{"formula": "Zr4CN3(01-18) slab", "sg": "R-3m, #166", "xc": "DFT (r2SCAN)", "E_surf [J m⁻²]": 1.62}
{"formula": "Ni5Ta(1 3 1) slab", "sg": "Cmmm, #65", "case": "treated as non-magnetic", "xc": "r2SCAN+rVV10", "E_surf [J m⁻²]": 2.71}
{"formula": "Pd5Ba(20-21) slab", "sg": "P6/mmm, #191", "xc": "DFT (r2SCAN)", "E_surf [J m⁻²]": 1.25}
{"formula": "Ga3RuHo(2 1 1) slab", "sg": "Pm-3m, #221", "xc": "DFT-PBEsol", "remark": "perhaps lowered by a distortion", "E_surf [J m⁻²]": 1.65}
{"formula": "Ga3LaBaO7(2 2 1) slab", "sg": "Cmm2, #35", "xc": "DFT (r2SCAN)", "E_surf [J m⁻²]": 1.05}
{"formula": "CaFe2O4-type La2BaO4(1 0 0) slab", "xc": "DFT (r2SCAN)", "E_surf [J m⁻²]": 0.79}
{"formula": "Zr2Ni7", "sg": "C2/m", "case": "(11-1) surface, no spin", "xc": "DFT (r2SCAN)", "E_surf [J m⁻²]": 2.41}
{"formula": "PbAs2O4", "sg": "P21/c", "case": "(011) surface", "xc": "DFT (r2SCAN)", "E_surf [J m⁻²]": 0.19}
{"formula": "Sn4Ag3Se8(1 1 -1) slab", "sg": "C2/m, #12", "xc": "r2SCAN+rVV10", "E_surf [J m⁻²]": 0.47}
{"formula": "Sc3MnZn4Ag8F28(0 1 0) slab", "sg": "Pm, #6", "xc": "DFT (r2SCAN)", "E_surf [J m⁻²]": 0.52}
{"formula": "Sn8TiCd8Cu15Te16S16(1 0 -1) slab", "sg": "P1, #1", "xc": "r2SCAN+rVV10", "E_surf [J m⁻²]": 0.53}
{"formula": "HfSrP2(10-14) slab", "sg": "R-3m, #166", "xc": "DFT (r2SCAN)", "E_surf [J m⁻²]": 0.63}
{"formula": "Mo5Nb5Si6(1 1 -2) slab", "sg": "Cm, #8", "xc": "DFT (r2SCAN)", "E_surf [J m⁻²]": 2.52}
{"formula": "GaPd4Ge3(1 0 0) slab", "sg": "Cm, #8", "xc": "DFT (r2SCAN)", "E_surf [J m⁻²]": 1.09}
{"formula": "Ga5Li(10-11) slab", "sg": "P6/mmm, #191", "xc": "r2SCAN+rVV10", "remark": "perhaps lowered by a distortion", "E_surf [J m⁻²]": 0.21}
{"formula": "V5Ge3(0 0 1) slab", "sg": "I4/mcm, #140", "xc": "DFT (r2SCAN)", "E_surf [J m⁻²]": 1.80}
{"formula": "Rh3Cr2(0 0 1) slab", "sg": "I4/mmm, #139", "xc": "r2SCAN+rVV10", "E_surf [J m⁻²]": 2.42}
{"formula": "CaMg3Zn12S16", "sg": "I-43m", "case": "(211) surface", "xc": "DFT (r2SCAN)", "E_surf [J m⁻²]": 0.76}
{"formula": "Si3As4(3 1 1) slab", "sg": "P-43m, #215", "xc": "r2SCAN+rVV10", "remark": "may be polar", "E_surf [J m⁻²]": 1.02}
{"formula": "NbTi2C3(01-12) slab", "sg": "P-3m1, #164", "xc": "DFT (r2SCAN)", "E_surf [J m⁻²]": 1.61}
{"formula": "SrMo3Te3", "sg": "P63/m", "case": "(12-30) surface", "xc": "r2SCAN+rVV10", "E_surf [J m⁻²]": 0.59}
{"formula": "W2TmLiO8(0 1 1) slab", "sg": "P2/c, #13", "xc": "DFT (r2SCAN)", "E_surf [J m⁻²]": 0.59}
{"formula": "YSr5O6(1 0 -1) slab", "sg": "C2/m, #12", "xc": "DFT (r2SCAN)", "E_surf [J m⁻²]": 0.45}
{"formula": "Cu2SnTe2Se", "sg": "Imm2", "case": "(100) surface", "xc": "r2SCAN+rVV10", "E_surf [J m⁻²]": 0.48}
{"formula": "Co2Al9", "sg": "P21/c", "case": "(102) surface, no spin", "xc": "DFT (r2SCAN)", "E_surf [J m⁻²]": 1.54}
{"formula": "Al2Pt2La(1 0 3) slab", "sg": "I4/mmm, #139", "xc": "DFT (r2SCAN)", "E_surf [J m⁻²]": 1.25}
{"formula": "UFe2Al10", "sg": "Cmcm", "case": "(110) surface", "xc": "DFT (r2SCAN)", "E_surf [J m⁻²]": 1.55}
{"formula": "ZrZnCuTe3(4 0 -1) slab", "sg": "C2/m, #12", "xc": "r2SCAN+rVV10", "remark": "perhaps lowered by a distortion", "E_surf [J m⁻²]": 0.35}
{"formula": "MnZnSi2O6(0 1 0) slab", "sg": "P21/c, #14", "xc": "DFT (r2SCAN)", "remark": "perhaps lowered by a distortion", "E_surf [J m⁻²]": 1.29}
{"formula": "TaCuK2O4(2 1 0) slab", "sg": "P4/mmm, #123", "xc": "DFT (r2SCAN)", "E_surf [J m⁻²]": 0.79}
{"formula": "HgAgSe(0 2 1) slab", "sg": "C2/m, #12", "xc": "DFT (r2SCAN)", "E_surf [J m⁻²]": 0.25}
{"formula": "AgPd2Mg(1 0 0) slab", "sg": "I4/mmm, #139", "xc": "DFT (r2SCAN)", "E_surf [J m⁻²]": 1.32}